DFT results

We ran r²SCAN ΔSCF on r²SCAN+rVV10 geometries on a surface Hf atom (bonded to 6 O, and to O of the adsorbate; 1.1 Å below the adsorbate-free surface's top heavy atom) beside intact adsorbed acetylacetone (enol) on hydroxylated monoclinic HfO2 (001) facet with 7.6 μ-OH groups per nm² (adsorbed at a surface density of 0.95 × 10¹⁴ per cm²) (remark: its lab check passed, but had no case like this; at best metastable, as a reacted form is lower; less sure for a transition metal in a compound) and found that its hafnium 4f7/2 core-electron binding energy shift (ΔCEBE) from the same level in the substrate is 0.02 eV, its initial-state contribution to the substrate-referenced hafnium 4f7/2 binding-energy shift is -0.13 eV and its screening component of the substrate-referenced hafnium 4f7/2 binding-energy shift is 0.15 eV. We ran r²SCAN ΔSCF on r²SCAN+rVV10 geometries on a Hf atom (in a molecule with no bond to the surface; bonded to 2 Cl and 10 C) of intact adsorbed HfCp2Cl2 on silanol-terminated SiO2 (α-cristobalite, (101) face) with 4.9 single ≡Si–OH sites per nm² (adsorbed at a surface density of 0.61 × 10¹⁴ per cm²) (remark: not checked against measurements; less sure for a transition metal in a compound) and found that its core-level Hf 4f7/2 binding-energy shift (relative to Hf bonded to 2 Cl and 10 C in gaseous HfCp2Cl2) is 0.07 eV, its initial-state part of the Hf 4f7/2 shift (relative to Hf bonded to 2 Cl and 10 C in gaseous HfCp2Cl2) is 0.64 eV and its final-state (screening) part of the Hf 4f7/2 shift (relative to Hf bonded to 2 Cl and 10 C in gaseous HfCp2Cl2) is -0.57 eV. We ran HSE06 ΔSCF on r²SCAN+rVV10 geometries on a Hf atom (in C6H16HfN2; bonded to 2 N, and to 3 O of the surface) of the adsorbed product of the step O-H* + O-Hf(NEtMe)3* → (O)2Hf(NEtMe)2* + HNEtMe (earlier: Hf(NEtMe)4 binds at O-H and loses NEtMe as HNEtMe) on amorphous Ta2O5 with a surface OH density of 4.7 nm⁻² (adsorbed at a surface density of 0.79 × 10¹⁴ per cm²) (remark: not checked against measurements; one small patch, and a learned potential made the glass; the surface is metastable, as it has a lower form; the product may have lower forms; less sure for a transition metal in a compound) and found that its ΔBE(Hf 4f7/2) vs. Hf bonded to 4 N in Hf(NEtMe)4(g) is 0.30 eV. When a Hf atom (bonded to 4 Br, and to 3 Co of the surface) of intact adsorbed HfBr4 on bare Co(0001) surface (adsorbed at a surface density of 1.19 × 10¹⁴ per cm²) is calculated with PBEsol ΔSCF on r²SCAN+rVV10 geometries (remark: not checked against measurements; about the mean of a spin-split line; less sure for a transition metal in a compound), the shift in Hf 4f7/2 core ionisation energy (binding energy plus adsorbate-free surface work function) relative to hafnium attached to 4 Br in HfBr4 gas is -2.97 eV. When a Hf atom (bonded to 3 N and 5 C, and to Ge of the surface) of intact adsorbed HfCp(NMe2)3 on bare Si0.5Ge0.5(100), with buckled dimers (p(2×2)) (coverage 0.82 per nm²) is calculated with HSE06 ΔSCF on r²SCAN+rVV10 geometries (remark: not checked against measurements; one random arrangement of the alloy; partly dissociated, with a bond stretched by over 18%; at best metastable, as a reacted form is lower; less sure for a transition metal in a compound), the ΔBE(Hf 4f7/2) relative to Hf bonded to 3 N and 5 C in HfCp(NMe2)3(g) is 0.32 eV.